Calculated properties

## FeRuAlP [Pmm2], 1 + 1 superlattice
PBEsol results
volume: 12.8 Å³ per atom